First-principles data

MoSeTe in P6<sub>3</sub>mc; LDA; calculated bandgap 0.60 eV
BiSbTe<sub>3</sub> in P2/m; HSE06; calculated bandgap 0.34 eV
Cd2HgZnTe4 in C2; HSE06@PBE; calculated bandgap 0.99 eV
W2MoS4Se2 in Cm, sheet, 1 layer; HSE06@PBE; calculated bandgap 2.33 eV